Computed values

WMoRuNi (Pmm2), +1.6% uniaxial strain along [010]
functional: PET-OMat-S (machine-learned potential)
volume: 14.2 Å³ per atom

epsilon-MoO₃, applied [100]–[010] shear of +4.5%
functional: r2SCAN
onset of strong absorption (10 per μm): 3.349 eV
reflectance at 589 nm: 20.56 %
refractive index at 589 nm: 2.659
extinction coefficient at 589 nm: 0.000
refractive index at 193 nm: 1.613
extinction coefficient at 193 nm: 1.303
lab value: unstrained MoO3 (Pnma): refractive index 2.3

Ti2SiWC4 (P3m1)
functional: MACE-MPA-0 (machine-learned potential)
elastic constant C44: 55.88 GPa
Poisson's ratio (Hill average): 0.337
longitudinal speed of sound in a polycrystal: 6.681 km/s
transverse speed of sound in a polycrystal: 3.310 km/s
elastic Debye temperature: 478.1 K

B₆NP₅ (Pmm2)
functional: r2SCAN
volume: 10.7 Å³ per atom

tetragonal SiS₂, applied [110]–[001] shear of +2.4%
functional: PBEsol+D3(BJ)
energy relative to the unstrained cell: 1.590 meV/atom
shear stress: 1.045 GPa

NaBrF (I4/mmm)
functional: r2SCAN
hole mass (harmonic mean over directions): 1.139 m_e

ZrW₂ (P6₃/mmc), in the TiW₂ lattice
functional: HSE06
density of states within about 0.4 eV of the Fermi level: 0.371 states/eV per atom
shear modulus (Hill average): 112.3 GPa
Young's modulus (Hill average): 300.1 GPa
elastic constant C11: 483.0 GPa
elastic constant C12: 222.7 GPa
elastic constant C13: 218.4 GPa

Pb3ZnSSe3 (Cm)
functional: HISS
calculated band gap: 1.77 eV